## amorphous In-Zn mixed oxide with a molar In-to-Zn ratio of 1:5, Zn atom (bonded to 4 O; 2.43 Å from the defect) at interstitial H (charge -1; as a hydroxyl; nearest metals Zn at 2.4 Å, Zn at 2.4 Å, Zn at 2.6 Å, Zn at 2.8 Å and Zn at 2.9 Å)
LAK on r2SCAN geometries results
remark: such values missed their lab check; a learned potential made the glass; it may ionize in a larger cell; metals trap two of the electrons, and in HSE06 such forms are almost never as stable as charge +1; includes a lasting rearrangement of the glass
electric quadrupole interaction constant C_Q(⁶⁷Zn): 14.0 MHz